Calculations on InSc₂N in #194 (temperature: 750) with Boltzmann equation in the hybrid HSE06 yield a mean width of the phonons, as a share of their frequency, at 750 K by the Boltzmann equation in HSE06 of 2.99 % and a share of the lattice thermal conductivity that is tunnelling between modes at 750 K by the Boltzmann equation in HSE06 of 2.52 %.